Computed values

| crystal | system | functional | remark | O 1s binding energy shift without final-state effects, relative to the O average in the defect-free film [eV] |
|---|---|---|---|---|
| amorphous InGaZnO4 (cooled at 270 K/ps) | O atom (neighbours Ga at 1.84 Å (which has 4 O), In at 2.10 Å (5 O), In at 2.13 Å (6 O)), defect-free, quenched sample 8 | r2SCAN | not checked against measurements; a learned potential made the glass | 0.14 |